{"compound": "tetragonal Ba2CaRuSe6", "space_group": "No. 87", "method": "HSE", "maximum atom-resolved spin moment [μ_B]": 0.000}
{"compound": "ferroelectric lithium metaniobate", "space_group": "No. 161", "system": "-1% equibiaxial strain in (0001)", "method": "BLYP", "computed lowest direct band-gap energy E_dir [eV]": 3.337, "expt.": "unstrained LiNbO3 (R3c): smallest direct gap = 4.0 eV (single crystal, 298 K, direct transition)"}
{"compound": "orthorhombic TaPd3", "space_group": "No. 59", "method": "GGA-PBEsol", "lowest zone-centre optic mode frequency (negative when imaginary) [cm-1]": 99.22}
{"compound": "orthorhombic CdZn2S2Se", "space_group": "No. 21", "method": "HSE", "lowest zone-centre optic mode frequency (negative when imaginary) [cm-1]": 33.33}